DFT results

Compound	Space group	Theory	Remark	Result
rhombohedral Ag2Br6Te	#148	r2SCAN+D4	-	mh* along the heaviest direction 4.45 m_0; hole density-of-states effective mass 9.24 m_0; energy separation between the highest and second-highest valence bands at the VBM k-point 0.11 eV; smallest separation ΔE_min to the next band for near-edge hole states 0.00 eV; mean in-plane effective mass of holes mh* 2.70 m_0
K2TeI6	P21/c	r2SCAN+rVV10	-	mh* along the heaviest direction 2.83 m_0; energy separation between the highest and second-highest valence bands at the VBM k-point 0.19 eV; minimum CB to CB+1 separation ΔE_min around the CBM 0.00 eV; smallest separation ΔE_min to the next band for near-edge hole states 0.00 eV; abs(Ec↑ − Ec↓) 0.00 eV; abs(Ev↑ − Ev↓) 0.00 eV
hexagonal lithium arsenide (Li3As)	#194	DFT-r2SCAN	-	mh* along the heaviest direction 2.15 m_0; energy separation between the highest and second-highest valence bands at the VBM k-point 0.00 eV; minimum CB to CB+1 separation ΔE_min around the CBM 3.97 eV; smallest separation ΔE_min to the next band for near-edge hole states 0.00 eV; abs(Ec↑ − Ec↓) 0.00 eV; abs(Ev↑ − Ev↓) 0.00 eV
monoclinic bismuth sulfide (BiS2)	#12	r2SCAN+D4	-	mh* along the heaviest direction 2.23 m_0; energy separation between the highest and second-highest valence bands at the VBM k-point 0.14 eV; valence-band complexity factor 4.0
hexagonal sodium niobium oxide (NaNbO2)	#187	DFT-r2SCAN	-	mh* along the heaviest direction 1.08 m_0; minimum CB to CB+1 separation ΔE_min around the CBM 0.13 eV; abs(Ec↑ − Ec↓) 0.00 eV; abs(Ev↑ − Ev↓) 0.00 eV
double perovskite AlO6SbSr2	-	DFT-r2SCAN	-	mh* along the heaviest direction 1.71 m_0; energy separation between the highest and second-highest valence bands at the VBM k-point 0.00 eV; minimum CB to CB+1 separation ΔE_min around the CBM 2.90 eV; smallest separation ΔE_min to the next band for near-edge hole states 0.00 eV
hexagonal magnesium aluminum sulfide (MgAl2S4)	#186	r2SCAN+rVV10	or more	mh* along the heaviest direction 50 m_0
rhombohedral Mg2P2Se6	#148	a calculation of effective masses (r2SCAN on HSE06+D3's structure, without spin-orbit coupling)	or more	mh* along the heaviest direction 50 m_0